Simulation summary

InBPAs [Pmm2] | DFT-LDA (remark: without LO-TO splitting) | top zone-centre optical mode: 608 1/cm